HSE06 hybrid DFT predicts that a pair made of a carbon substitutional and a gold substitutional in Si (charge -1, spin 1, about C3v symmetry, nucleus: Si with 4 Si at 2.35 to 2.37 Å, 3.82 Å from the atom with the most spin, mean of 6 alike) has a net spin on the atom (in its Voronoi cell) of 0.043 electrons, a net s spin on the atom (in its PAW sphere) of 0.003 electrons, a net p spin on the atom (in its PAW sphere) of 0.009 electrons and a net d spin on the atom (in its PAW sphere) of 0.004 electrons.
PBEsol on HSE06 geometries predicts that a vacancy of O next to a vacancy of O in monoclinic HfO2 in P21/c (charge -1, spin 1/2, on the O site with 4 Hf at a mean 2.20 Å and the O site with 4 Hf at a mean 2.20 Å, about Ci symmetry, nucleus: Hf with 6 O at 2.05 to 2.26 Å, 3.42 Å from the atom with the most spin, mean of 2 alike) has a net spin on the atom (in its Voronoi cell) of 0.020 electrons.
PBEsol on HSE06 geometries gives a pair made of substitutional fluorine on the oxygen site and substitutional fluorine on the oxygen site in low quartz (SiO2) (charge +1, spin 1/2, about C1 symmetry, nucleus: Si with 3 O at 1.59 to 1.60 Å, with the most spin) (remark: this charge is never the stable one) a net spin on the atom (in its Voronoi cell) of 0.379 electrons.
DD-PBE0 on HSE06 geometries predicts that a pair made of the hydrogen interstitial and substitutional germanium on the silicon site in 4H-SiC in P63mc (4H polytype, charge 0, spin 1/2, on the quasi-cubic site of Si, about Cs symmetry, nucleus: Si with 4 C at 1.89 to 1.91 Å and 1 H at 1.93 Å, 1.93 Å from the atom with the most spin) (remark: this charge is never the stable one) has a net spin on the atom (in its Voronoi cell) of 0.016 electrons.
r²SCAN on HSE06 geometries predicts that a pair made of the hydrogen interstitial and substitutional carbon on the oxygen site in monoclinic ZrO2 in P21/c (charge 0, spin 1/2, on the O site with 3 Zr at a mean 2.09 Å, about C1 symmetry, nucleus: Zr with 6 O at 2.10 to 2.24 Å, 1 C at 2.21 Å and 1 H at 2.25 Å, 2.21 Å from the atom with the most spin) (remark: this charge is never the stable one) has a net spin on the atom (in its Voronoi cell) of 0.013 electrons.
HSE06 hybrid DFT predicts that a silicon monovacancy in zinc-blende Si0.5Ge0.5 (an ordered alloy, charge -3, spin 1/2, about C2v symmetry, nucleus: Ge with 4 Si at 2.41 to 2.43 Å, 4.18 Å from the atom with the most spin, mean of 2 alike) has a net spin on the atom (in its Voronoi cell) of 0.030 electrons, a net s spin on the atom (in its PAW sphere) of 0.003 electrons, a net p spin on the atom (in its PAW sphere) of 0.015 electrons and a net d spin on the atom (in its PAW sphere) of 0.001 electrons.
DD-PBE0 on HSE06 geometries gives interstitial P in zinc-blende GaP in F-43m (charge 0, spin 1/2, about Cs symmetry, nucleus: Ga with 4 P at 2.33 to 2.41 Å, 2.78 Å from the atom with the most spin, mean of 2 alike) a net spin on the atom (in its Voronoi cell) of 0.018 electrons.
r²SCAN on HSE06 geometries predicts that F on N's site in wurtzite GaN in P63mc (charge +1, spin 1/2, about Cs symmetry, nucleus: F with 3 Ga at 2.05 to 2.07 Å, part of the defect, 2.67 Å from the atom with the most spin) (remark: this charge is never the stable one) has a net spin on the atom (in its Voronoi cell) of 0.128 electrons.
r²SCAN on HSE06 geometries predicts that the oxygen interstitial in beta-Si3N4 (charge -1, spin 1/2, about Cs symmetry, nucleus: Si with 4 N at 1.74 Å, 3.06 Å from the atom with the most spin) (remark: this charge is never the stable one) has a net spin on the atom (in its Voronoi cell) of -0.001 electrons.